DFT results

compound & space group & method & result \\
\hline
NbIn₂KS₄ & I4̄2m & r²SCAN & net spin moment 0.00 Bohr magnetons per atom \\
AlKRb₂F₆ & Fm3̄m & HSE06 & calculated min. direct gap 8.92 eV \\